Ru at the Σ5 (001) twist GB in fcc Ir (area per solute atom of 0.74 nm²) was studied in r2SCAN (remark: this method missed its lab check), where its solute binding energy at the most stable site relative to a substitutional site in bulk Ir, negative if bound equals -0.05 eV.

An O atom (neighbours Ga at 1.88 Å (which has 4 O), Ga at 1.90 Å (4 O), Ga at 1.94 Å (4 O); 2.56 Å from the defect) at an O vacancy (charge 0; the missing O was bonded to 3 Ga; nearest metals Ga at 1.4 Å, Ga at 1.8 Å, Ga at 2.2 Å, Ga at 2.8 Å and Ga at 3.0 Å) in amorphous Ga2O3 was studied in HSE06 ΔSCF on r2SCAN geometries (remark: not checked against measurements; a learned potential made the glass), where its E_B(O 1s) − ⟨E_B(O 1s, defect-free film)⟩ equals 0.76 eV.

Within DD-PBE0 + transition-state theory with r2SCAN prefactors, interstitial H in amorphous In-Sn oxide (In:Sn = 5:1) (mean over sites) (remark: a learned potential made the glass; not checked against measurements) is found to have a log10 proton hopping rate [s⁻¹], lowest-E_a jump to a neighboring O, charge +1, 100 °C of 5.4, a log10 proton hopping rate [s⁻¹], lowest-E_a jump to a neighboring O, charge +1, 250 °C of 7.6 and a log10 proton hopping rate [s⁻¹], lowest-E_a jump to a neighboring O, charge +1, 400 °C of 8.7.

La substituting for W in ditungsten carbide (P-31m) (element-rich limits at μ_i = μ_i(pure element) or where a vacancy formation energy reaches zero, other compounds neglected) was studied in RPBE on r2SCAN geometries (remark: not checked against measurements), where its defect formation energy of dissolved La, W-rich chemical potentials, bulk La reference equals 3.01 eV and its defect formation energy of dissolved La, C-rich chemical potentials, bulk La reference equals 2.96 eV.

Within rev-vdW-DF2, the band of the symmetric C-H stretch of CH3 bonded to O (2 modes per cell) at the reacting site after the step Si-H* + SiPh(OMe)3 → Si-SiPh(OMe)2* + MeOH on Si(100)-(2×1):H with one H bonded to each Si of every dimer (simulation cell of 1.2 nm²) (remark: the product may have lower forms) is found to have an avg. bond length (stretching bonds) of 1.106 Å.

Pt substituting for Zr in monoclinic zirconia (P21/c) (total spin moment of 1 μB in the -1 charge state and 0 μB in the -2 charge state, with a metastable structure in the -1 charge state) was studied in r2SCAN (remark: one charge is never the lowest (negative U); the carrier changes its orbital on the way; the host also self-traps holes; from an extrapolated curve; such barriers missed their lab check, and real ones can be far lower), where its classical hole-capture energy barrier from the crossing of the configuration-coordinate curves, initial charge -2 equals 0.14 eV.

a vacancy of Al at the 180° domain wall on (21-30) in wurtzite AlN (an IDB* with a kink every 2½ cells, whose step moves those kinks, charge -3, one defect per 123 Å² of wall) was studied in r2SCAN on r2SCAN+rVV10 geometries (remark: not checked against measurements; the wall is held partway through a step, so it depends on the defects' spacing; uncorrected for its images' field, which can attract the wall), where its energy of attraction between the defect and the domain wall (negative if they repel) equals 0.704 eV.

Within r2SCAN-D4//ωB97X-D3(BJ), dissociative ionization of gaseous AsCl2(NiPr2) into AsCl(NiPr2) + Cl⁺ + 2 e⁻ by electron impact (remark: not checked against measurements) is found to have an E_th (thermochemical, 0 K) of 16.34 eV.